Computed values

Ni2O3 (Fdd2) (double counting: following, bands: r2scan, kelvin: 600) was studied in r2SCAN+DMFT at 600 K, where its proportion of the DMFT states at the poorer bandgap edge belonging to one kind of magnetic ion equals 57 %.

Within r²SCAN, Y3InN4 (P2/c) is found to have a computed energy band gap of 1.63 eV.